Calculated properties

Within r2SCAN with semicore states, an O atom (bonded to 2 In and 2 Ga at 1.88 to 2.21 Å) in amorphous In-Ga-O with In:Ga = 2:1 (quenched sample no. 3, free of defects) (remark: such values missed their lab check; a learned potential made the glass) is found to have a ¹⁷O C_Q of -2.44 MHz. Within r2SCAN meta-GGA, an O atom (bonded to 1 In, 2 Ga and 1 Zn; 2.54 Å from the defect) at interstitial H (charge -1; as H on metal; nearest metals Ga at 1.6 Å, Zn at 1.8 Å, Ga at 3.1 Å, In at 3.2 Å and Ga at 3.3 Å) in amorphous 1:3:2 indium-gallium-zinc oxide (remark: such values missed their lab check; a learned potential made the glass; usually not the lowest form at this charge) is found to have a ¹⁷O C_Q of 1.43 MHz and a quadrupole asymmetry parameter η of 0.78. An O atom (bonded to 3 In and 1 Zn; 2.38 Å from the defect) at interstitial H (charge -1; as a hydroxyl; nearest metals Zn at 2.3 Å, In at 2.5 Å, Ga at 2.8 Å, In at 3.0 Å and Zn at 3.2 Å) in amorphous 5:1:6 indium-gallium-zinc oxide was studied in HSE06 on r2SCAN geometries (remark: such values missed their lab check; a learned potential made the glass; it may ionize in a larger cell; metals trap two of the electrons, and in HSE06 such forms are almost never as stable as charge +1; includes a lasting rearrangement of the glass), where its ¹⁷O C_Q equals 2.01 MHz. Within HSE06 on r2SCAN geometries, an O atom (bonded to 4 In; 3.12 Å from the defect) at an O vacancy holding two H (charge 0; as two H on metals; the missing O was bonded to 4 In; nearest metals In at 2.1 Å, In at 2.2 Å, In at 2.5 Å, In at 2.5 Å and Ga at 3.6 Å) in amorphous 3:1:2 indium-gallium-zinc oxide (remark: such values missed their lab check; a learned potential made the glass) is found to have a ¹⁷O C_Q of -1.68 MHz.